Computed values

Task: estimate the MACE-MPA-0+D3(BJ) (machine-learned potential) result for a neutral O monovacancy (site 1 of 2) in SiO$_{2}$ (space group Pna2$_{1}$) (in the oxygen-rich limit, using a cell of 24 atoms).
Answer: formation energy E$_{f}$ 5.6 eV

Task: estimate the DFT-PBE result for neutral interstitial antimony (Sb_{i}) in ordered In0.5Ga0.25Al0.25Sb (space group Pm, No. 6) (32-atom cell, from the pure elements) (remark: doubtful).
Answer: formation energy E$_{f}$ 2.1 eV

Q: What does DFT-PBEsol give for a neutral In monovacancy in In$_{2}$Ag$_{3}$Au$_{3}$ (space group P2) (32-atom cell, chemical potentials of the pure elements)?
A: The formation energy E$_{f}$ is 0.3 eV.

Task: estimate the BLYP result for a neutral O monovacancy (next to 1 W) in ordered W$_{0.5}$Mo$_{0.5}$O$_{3}$ (space group P4mm) (32-atom cell, chemical potentials of the pure elements) (remark: doubtful: it includes the strain energy of another functional's geometry).
Answer: formation energy E$_{f}$ 3.0 eV

Task: estimate the SevenNet-0 (machine-learned potential) result for a neutral O vacancy in cubic CaTiO3 (space group Pm-3m) (40-atom cell, from the pure elements).
Answer: formation energy E$_{f}$ 4.7 eV

Q: What does BLYP give for a neutral Au monovacancy in SnCu$_{2}$Au (space group Amm2) (32-atom cell, chemical potentials of the pure elements) (remark: doubtful: it includes the strain energy of another functional's geometry)?
A: The formation energy E$_{f}$ is -0.5 eV.

Q: What does DFT-PBEsol give for a neutral Ru vacancy in marcasite-type RuAs2 (space group Pnnm) (24-atom cell, Ru-rich) (remark: doubtful: it includes the strain energy of another functional's geometry)?
A: The formation energy E$_{f}$ is 2.8 eV.

Q: What does optB88-vdW give for a neutral F monovacancy in AuKF$_{4}$ (space group I4/mcm) (24-atom cell, chemical potentials of the pure elements) (remark: doubtful: it includes the strain energy of another functional's geometry)?
A: The formation energy E$_{f}$ is 3.2 eV.

Task: estimate the DFT-PBEsol result for a neutral Ba monovacancy (site 1 of 2) in Hf$_{2}$ZrBa$_{3}$O$_{9}$ (space group P4/mmm) (30-atom cell, chemical potentials of the pure elements).
Answer: formation energy E$_{f}$ 9.0 eV

Q: What does DFT-PBE give for a neutral Ti-on-Ta antisite in TiTaSi4 (space group F222) (36-atom cell, from the pure elements)?
A: The formation energy E$_{f}$ is -0.3 eV.

Task: estimate the DFT-PBEsol result for a neutral O monovacancy (site 3 of 4) in SnNa$_{4}$O$_{4}$ (space group P$\bar{1}$) (36-atom cell, chemical potentials of the pure elements).
Answer: formation energy E$_{f}$ 3.2 eV

Q: What does PBE+D3(BJ) give for a neutral Ga-on-S antisite in In3GaSe3S (space group P3m1) (32-atom cell, from the pure elements) (remark: doubtful)?
A: The formation energy E$_{f}$ is 3.0 eV.

Q: What does DFT-PBEsol give for a neutral W monovacancy in WTi (space group P2$_{1}$/m) (in the titanium-rich limit, using a cell of 32 atoms)?
A: The formation energy E$_{f}$ is 3.1 eV.

Q: What does PET-MAD-S 1.6 (machine-learned potential) give for a neutral Au interstitial in AuAg9In2 (space group P4/mmm) (24-atom cell, from the pure elements)?
A: The formation energy E$_{f}$ is 2.9 eV.

Q: What does MACE-MPA-0 (machine-learned potential) give for neutral H in an interstitial position in Pt (27-atom cell, chemical potentials of the pure elements)?
A: The formation energy E$_{f}$ is 0.5 eV.

Q: What does DFT-PBE give for a neutral Cd monovacancy (site 1 of 5) in ordered CdSe$_{0.4}$Te$_{0.6}$ (space group Cm) (30-atom cell, chemical potentials of the pure elements) (remark: doubtful)?
A: The formation energy E$_{f}$ is 2.8 eV.